DFT results

[PBE0] monoclinic HfO2 (space group P21/c), Mg_Hf-V_O: binding energy (energy cost of separating the pair) for (Mg_Hf–V_O)× formed from Mg_Hf′′ + V_O•• = 1.79 eV, binding energy (energy cost of separating the pair) for (Mg_Hf–V_O)′ formed from Mg_Hf′′ + V_O• = 0.97 eV, binding energy (energy cost of separating the pair) for (Mg_Hf–V_O)′′ formed from Mg_Hf′′ + V_O× = 0.01 eV